ScNaAs2O7 in C2 by hybrid DFT (HSE06) => calculated least direct gap 5.93 eV
Ag3Li2 in R-3m by DFT (r2SCAN) => resistivity at 300 K of a square wire 8 nm wide in r2SCAN 10.8 μΩ cm